Computed values

| Formula | Symmetry | Theory | Result |
|---|---|---|---|
| Y6Co2Te | Immm | r2SCAN meta-GGA | spin polarisation at the Fermi level -9 % |
| Cu2(CH4N2S)(CN)2 | P21 | r2SCAN meta-GGA | bulk modulus B0 22 GPa |
| Ge(SeO3)2 | Pa-3 | r2SCAN meta-GGA | dE_g/dP 116 meV/GPa; calculated V(dE_g/dV) -7.31 eV; calculated change in the smallest direct energy gap per unit volumetric strain -6.79 eV; K 62.9 GPa |
| ZrNbAl | I4/mmm | r2SCAN meta-GGA | mean net atomic charge of Zr from Bader analysis 1.15 e; mean net atomic charge of Nb from Bader analysis -0.08 e; mean net atomic charge of Al from Bader analysis -1.07 e |
| Y2Ta4Al3N3 | C2/c | r2SCAN meta-GGA | total DOS at the Fermi energy calculated with SOC 0.41 per eV per atom; cohesive energy with SOC 6.22 eV atom⁻¹ |
| Na3USn2S6 | C2/m | r2SCAN meta-GGA | mean net atomic charge of Na from Bader analysis 0.87 e; mean net atomic charge of U from Bader analysis 2.15 e; mean net atomic charge of Sn from Bader analysis 1.11 e; mean net atomic charge of S from Bader analysis -1.16 e |
| CuMgAuO4 | Imma | r2SCAN meta-GGA | me* along a 0.81 m0; electron effective mass along [010] 1.2 m0 |
| Ra2UTiO6 | I4/mmm | r2SCAN+U | volume per atom 15.5 Å³ per atom |